First-principles data

Within dielectric-dependent r²SCAN hybrid on r²SCAN geometries, O_Si at the 60° perfect dislocation in Si (space group Fd-3m) (Burgers vector 1/2⟨110⟩, line along ⟨110⟩, glide plane (111), core structure: glide set, with a 5/7 ring and its core atoms paired along the line, one defect per 15.4 Å of line) (remark: the same calculation in r2SCAN missed its lab check) is found to have an Eb to the dislocation (q = 0, Eb > 0 attractive) of 3.08 eV.
Within dielectric-dependent r²SCAN hybrid on r²SCAN geometries, Ge_P substitutional defect at a 30° Shockley partial with In core in InP (space group F-43m) (Burgers vector 1/6⟨112⟩, line along ⟨110⟩, glide plane (111), core structure: glide set, with its core atoms paired along the line, one defect per 16.7 Å of line) (remark: the same calculation in r2SCAN missed its lab check in Si; includes the potential of a charged line, which depends on the cell) is found to have a binding energy to the dislocation, positive if they attract, Fermi level 65% of the way up the gap, charge +1 at the core and -1 in the bulk of 0.40 eV.
Mn_Al substitutional defect at a 30° Shockley partial with As core in AlAs (space group F-43m) (Burgers vector 1/6⟨112⟩, line along ⟨110⟩, glide plane (111), core structure: glide set, with its core atoms paired along the line, one defect per 16.1 Å of line) was studied in HSE06 on r²SCAN geometries (remark: the same calculation in r2SCAN missed its lab check in Si; includes the potential of a charged line, which depends on the cell), where its Eb to the dislocation (q = -1, Eb > 0 attractive) equals 0.56 eV.
Within HSE06 on r²SCAN geometries, interstitial Be at the Ga core of the 30° Shockley partial in GaAs (space group F-43m) (Burgers vector 1/6⟨112⟩, line along ⟨110⟩, glide plane (111), core structure: glide set, with its core atoms paired along the line, one defect per 16.0 Å of line) (remark: the same calculation in r2SCAN missed its lab check in Si; the core shifts or is rebuilt, so it depends on the defects' spacing) is found to have an Eb to the dislocation (q = 0, Eb > 0 attractive) of 1.47 eV.